{"formula": "TiVW2N4", "sg": "Pmm2", "xc": "GGA-PBEsol", "bulk resistivity at room temperature [μΩ cm]": 36.6}
{"formula": "hexagonal titanium diboride", "xc": "GGA-PBEsol", "remark": "doubtful: two programs disagree under PBEsol", "bulk resistivity at room temperature [μΩ cm]": 6.4, "measured": "resistivity = 6.4 μΩ cm (single crystal, 298 K)"}